{"formula": "Mg₂YAu₂", "sg": "I4/mmm, #139", "xc": "DFT-PBEsol", "DOS within ~0.2 eV of E_F [states/eV per atom]": 0.518, "C11 [GPa]": 80.76, "C12 [GPa]": 82.70, "C13 [GPa]": 66.52, "C33 [GPa]": 142.7, "C44 [GPa]": 24.71}
{"formula": "BaAl2Sn2", "sg": "I4/mmm", "xc": "DFT (r2SCAN)", "DOS within ~0.2 eV of E_F [states/eV per atom]": 0.314}
{"formula": "FeCo₃Ni₃(112̄0) surface", "sg": "R3m, #160", "case": "6.1-Å-thick slab", "xc": "DFT (r2SCAN)", "DOS within ~0.2 eV of E_F [states/eV per atom]": 0.818, "spin polarization ratio near the Fermi energy [%]": -68.65, "maximum spin magnetic moment on a single atom [Bohr magnetons]": 3.236}
{"formula": "V₃Ni₂(101) surface", "sg": "I4/mmm, #139", "case": "9.9-Å-thick slab", "xc": "DFT (r2SCAN)", "DOS within ~0.2 eV of E_F [states/eV per atom]": 1.179}